First-principles data

PET-OMat-S (machine-learned potential) run on ordered KCl₀.₅Br₀.₅ [R3̄m], +2.25% biaxial strain in (0001), no Poisson relaxation (remark: without LO-TO splitting) finished: highest optical phonon frequency at Γ = 131 1/cm
GGA-PBEsol run on ordered CdS₀.₄Se₀.₂Te₀.₄ [R3m] finished: formation energy per atom = -0.47 eV/atom
SevenNet-l3i5 (machine-learned potential) run on ordered LiTa₀.₅Nb₀.₅O₃ [P4/m] finished: bulk modulus K = 143 GPa
HSE06@PBE run on Bi2TeSe [P3m1] (remark: doubtful: the k-points may have missed a band edge, or a crossing of bands) finished: calculated smallest valence-to-conduction band gap at the same k-point = 0.455 eV
GGA-PBEsol run on In₂AlP₂Sb [Imm2], +1.5% biaxial strain in (100), no Poisson relaxation finished: total energy per atom referenced to zero strain = 5.325 meV/atom, ⟨σ∥⟩ (tension positive) = 2.085 GPa
GGA-PBE run on Ga₆P₄AsSb [Cm] finished: avg. NN distance at the Ga site (4 neighbors) = 2.455 Å
r²SCAN run on AlBN₂ [P3̄m1] finished: calculated energy gap = 2.68 eV
GGA-PBE run on Ga₃ScO₆ [Cm], at a pressure of 4 GPa finished: lattice parameter a = 11.19 Å, lattice parameter b = 3.069 Å, unit-cell edge length c = 6.493 Å, D_calc = 5.415 g/cm^3, average nearest-neighbor distance ⟨dNN⟩ = 1.932 Å, avg. NN distance at the Sc site (4 neighbors) = 2.015 Å
WC run on NaCO2 [P21/c] (remark: doubtful) finished: mh* (harmonic average over directions) = 5.629 mₑ
r2SCAN+SOC run on Hf₂Zr₃VN₆ [C2], +3% strain along the [010] axis, no transverse cell relaxation finished: calculated energy gap = 0.00 eV
GGA-PBEsol run on ordered Hf₀.₂₅Zr₀.₂₅Ti₀.₅O₂ [P2], uniaxially strained by +1% along [010] finished: average volume per atom = 11.2 Å^3/atom
GGA-PBEsol run on PtNiGeSi [Pmc2₁], (001) biaxial strain, ε = -1% finished: longest center-to-vertex distance in the Si coordination polyhedron = 2.479 Å, ε⊥ (normal to the (001) plane) = 1.011 %